DFT results

With DFT (LDA), we obtain for Cd<sub>2</sub>Hg<sub>8</sub>Se<sub>3</sub>S<sub>5</sub>Te<sub>2</sub> (C2, #5) (remark: doubtful: it includes the strain energy of another functional's geometry) an energy of mixing from CdHg4Se4Te and CdHg4S4Te in the I-4m2 structure of 8.276 meV/atom.